DFT results

ilmenite-type CoTiO3 by PBEsol+U => strongest infrared line 505 cm-1, strongest infrared line's intensity 1882 km/mol, total infrared intensity 6135 km/mol, highest polar longitudinal frequency 727 cm-1
ZnSeO3·H2O in #14 by r2SCAN+rVV10 and r2SCAN => strongest infrared line 3409 cm-1, strongest infrared line's intensity 1220 km/mol, total infrared intensity 5503 km/mol, highest polar longitudinal frequency 3575 cm-1